According to r2SCAN+rVV10, a Ru atom (bonded to 7 C, and to Ta of the surface) of intact adsorbed Ru(EtCp)2 on bare cubic TaN(100), distorted (coverage 0.65 per nm²) (remark: the thin slab distorts; the surface is metastable, as it has a lower form; a lower magnetic state wasn't used; partly dissociated, with a bond stretched by over 18%; a bond of the surface opens) has a min. Ru-C bond distance of 2.17 angstrom, a Ru-C bond length (max) of 2.50 angstrom, an adsorbate–substrate bond distance d(Ru–Ta) of 2.28 angstrom and a vertical distance above the highest heavy atom of the adsorbate-free surface of 2.2 angstrom.